We ran DFT-r2SCAN on Na4Ta3NbO12 in No. 229 and found that its lowest optical phonon at the zone centre (negative if imaginary) is -130.7 cm⁻¹, its mean electronic relative permittivity is 4.837, its long-wavelength refractive index (mean over directions) is 2.199 and its birefringence (extraordinary less ordinary index) is 0.000.
When hexagonal CdTe ((11-20) plane strained biaxially by +1%) is calculated with SevenNet-l3i5 (machine-learned potential), the lowest optical phonon at the zone centre (negative if imaginary) is 27.68 cm⁻¹.
When MgCuAl in No. 189 is calculated with DFT-PBEsol, the lowest optical phonon at the zone centre (negative if imaginary) is 118.1 cm⁻¹, the resistivity from phonons at 300 K (in the basal plane) is 9.796 μΩ cm, the resistivity from phonons at 300 K (along c) is 7.772 μΩ cm, the electron-phonon coupling constant λ is 0.375 and the electrons' mean free path at 300 K is 11.76 nm.
When B20 MnGe (5 GPa) is calculated with CHGNet 0.3.0 (machine-learned potential), the lowest optical phonon at the zone centre (negative if imaginary) is 98.23 cm⁻¹.